{"formula": "PbCP2H5I3", "sg": "Amm2, no. 38", "xc": "PBE+D3(BJ)", "mean electron effective mass [m_e]": 0.25}